Calculated properties

Task: estimate the HSEsol result for Ca3GeO5 [P-43m].
Answer: theoretical band gap 3.93 eV

Task: estimate the DFT (PBEsol) result for HgMgTe2 [P63mc].
Answer: theoretical band gap 0.25 eV

Q: What does r2SCAN meta-GGA give for Ca2Sr2SiGe [P-4m2] (under 3 GPa)?
A: The theoretical band gap is 0.52 eV.

Task: estimate the r2SCAN+D4 result for C4H6N4O4 [R-3].
Answer: theoretical band gap 3.36 eV

Task: estimate the HSE06 hybrid DFT result for NaLi2Rh3S6 [R-3] (-0.8% uniaxial strain along [0001]).
Answer: theoretical band gap 2.10 eV

Q: What does r2SCAN meta-GGA give for ordered Cd0.75Hg0.25S [R3m]?
A: The theoretical band gap is 0.86 eV.

Task: estimate the rSCAN result for NaCu4S4 [P-3m1].
Answer: theoretical band gap 0.00 eV

Task: estimate the r2SCAN meta-GGA result for OsP [Pnma].
Answer: theoretical band gap 0.00 eV

Task: estimate the SCAN+rVV10 result for MnCo3Pd [Imm2].
Answer: theoretical band gap 0.00 eV

Q: What does DFT-LDA give for Cd4Ag4Bi3Sb [I4mm]?
A: The theoretical band gap is 0.00 eV.

Task: estimate the HSE06 hybrid DFT result for Mo2SbTe3 [P-3m1].
Answer: theoretical band gap 0.00 eV

Q: What does SG4 give for LuPt2Al2 [P4/nmm] (+2% strain along [110], no Poisson relaxation)?
A: The theoretical band gap is 0.00 eV.

Task: estimate the r2SCAN meta-GGA result for MnBPb [P21/m] (up-down-up-down spin configuration).
Answer: theoretical band gap 0.00 eV

Task: estimate the DFT-LDA result for YSi2 [P6/mmm] (+3.38% shear strain between [1-100] and [11-20]).
Answer: theoretical band gap 0.00 eV
Experiment gives unstrained YSi2 (phase not stated) a band gap of 0 eV (metallic, no gap).

Q: What does HSE06 hybrid DFT give for thortveitite-type In2Ge2O7 [C2/m] (under +3% shear between [001] and [010])?
A: The theoretical band gap is 3.88 eV.
In the lab, unstrained In2Ge2O7 (C2/m) shows a band gap of 4.43 eV.

Q: What does MS1 give for Nb3MoC4 [I4/mmm]?
A: The theoretical band gap is 0.00 eV.

Q: What does DD-r2SCANH give for C18H16Cl2N4Pd [P-1] (at 1.5 GPa)?
A: The theoretical band gap is 5.42 eV.

Task: estimate the HSE06 hybrid DFT result for WAs2 [Cmc21].
Answer: theoretical band gap 0.00 eV

Q: What does HSE06 hybrid DFT give for La2Ni2O7 [Fd-3m]?
A: The theoretical band gap is 1.40 eV.

Task: estimate the RS-DDH result for CdSiP2 [I-42d].
Answer: theoretical band gap 1.94 eV
When it is measured, the band gap is 2.2 eV (chalcopyrite, 298 K).

Task: estimate the r2SCAN meta-GGA result for TiV4Cr [F-43m] (at the lattice parameters of TiV4W) (remark: doubtful).
Answer: theoretical band gap 0.00 eV

Q: What does PBE0 give for SrCl2 [Pnnm]?
A: The theoretical band gap is 7.43 eV.
In the lab, SrCl2 (Fm-3m) shows a band gap of 7.5 eV.

Q: What does DFT (PBEsol) give for ordered TiTa0.5Nb2.5 [P42/mmc] (at the lattice parameters of Ti2TaMo5)?
A: The theoretical band gap is 0.00 eV.

Q: What does DFT (PBEsol) give for Pd2TeSeS2 [P1] (biaxially strained by +0.5% in the (001) plane)?
A: The theoretical band gap is 0.00 eV.